Computed values

With rev-vdW-DF2, we obtain for CHC adlayer on the Ru(10-15) surface (periodic surface cell of 1.35 square nanometres) a work function at a coverage of 8.9 per nm² of 3.93 eV and an average QTAIM (Bader) charge per adsorbate at 8.9 nm⁻² of -0.61 e.
With r2SCAN+rVV10, we obtain for single Fe adatom on free-standing pristine graphene (adsorption site, 72-atom periodic sheet) a work function of the atom-bearing side of 4.24 eV.
With r2SCAN+rVV10, we obtain for a copper film strained to the in-plane lattice constant of fcc Co(111) (coverage of 1 monolayer) an E_vac − EF of 5.04 eV, a minimum interatomic distance between the first monolayer and substrate Co of 2.52 Å, a Bader charge per atom in the first layer of -0.05 e, a size of the outermost atomic layer's Hirshfeld spin moment, per atom of 0.02 Bohr magnetons and a top-layer d-band centroid relative to the Fermi energy of -2.69 eV.
With PBEsol on rescaled r2SCAN geometries, we obtain for a freestanding 0.77 nm (100) film of orthorhombic nickel monosilicide (space group Pnma) (12 atomic planes, both surfaces ending in Si 0.87 Å above the adjacent Ni plane as cut, ordered H overlayer adsorbed on the upper surface at a coverage of 5.4 atoms nm⁻²) (remark: this method missed its lab check on elements' work functions) an average work function of the top and bottom surfaces of 4.93 eV.
With r2SCAN+rVV10, we obtain for H/Ni(110) with 2.9 H atoms nm⁻² adsorbed on the originally clean surface (in-plane supercell area: 0.68 nm2) (remark: its electronic state is in doubt; this method missed its lab check on level shifts) a φ of 4.34 eV and a shift in work function (ΔΦ) caused by the surface modification of 0.03 eV.
Calculations on an adlayer of CO on Si-terminated IrSi(011) (axes b < a < c) (1.57 nm² cell) with rev-vdW-DF2 yield a work function at a coverage of 0.6 per nm² of 5.11 eV, an average QTAIM (Bader) charge per adsorbate at 0.6 nm⁻² of -0.25 e, a work function at a coverage of 2.5 per nm² of 5.21 eV, an average QTAIM (Bader) charge per adsorbate at 2.5 nm⁻² of -0.17 e, a work function at a coverage of 5.1 per nm² of 5.43 eV and an average QTAIM (Bader) charge per adsorbate at 5.1 nm⁻² of -0.17 e.
With r2SCAN+rVV10, we obtain for pseudomorphic Cu on monolayer h-BN (coverage of 1 monolayer) an E_vac − EF of 4.81 eV, a minimum interatomic distance between the first monolayer and substrate N of 3.19 Å, a Bader charge per atom in the first layer of 0.00 e, a size of the outermost atomic layer's Hirshfeld spin moment, per atom of 0.00 Bohr magnetons and a top-layer d-band centroid relative to the Fermi energy of -1.97 eV.
With rev-vdW-DF2//r2SCAN+rVV10, we obtain for a rearranged form of bare C54-TiSi2(001), after adsorbing 23.0 H per nm² (1.57 nm² cell) (remark: a rebuilt layer, which a real surface needn't reach) a φ of 4.27 eV and a shift in work function (ΔΦ) caused by the surface modification of -0.31 eV.
With r2SCAN+rVV10, we obtain for a pseudomorphic Al film on Nb(110) (θ = 3 ML) an E_vac − EF of 4.23 eV, a minimum interatomic distance between the first monolayer and substrate Nb of 2.75 Å, a Bader charge per atom in the first layer of -0.08 e and a size of the outermost atomic layer's Hirshfeld spin moment, per atom of 0.00 Bohr magnetons.
With rev-vdW-DF2, we obtain for an adlayer of CHC on Ni-terminated δ-Ni2Si(100) (axes b < a < c) (1.05 nm² cell) (remark: the surface itself rearranges) a work function at a coverage of 8.6 per nm² of 3.73 eV and an average QTAIM (Bader) charge per adsorbate at 8.6 nm⁻² of -1.08 e.
With r2SCAN+rVV10, we obtain for pseudomorphic Al on Rh(110) (1 monolayer) (remark: the slab's magnetism may be an artefact) an E_vac − EF of 3.97 eV, a minimum interatomic distance between the first monolayer and substrate Rh of 2.49 Å, a Bader charge per atom in the first layer of 1.64 e and a size of the outermost atomic layer's Hirshfeld spin moment, per atom of 0.00 Bohr magnetons.
With PBEsol on rescaled r2SCAN geometries, we obtain for a freestanding 0.83 nm (111) film of cubic copper (space group Fm-3m) (4-layer slab) (remark: this method missed its lab check on elements' work functions) an electron work function of 4.91 eV.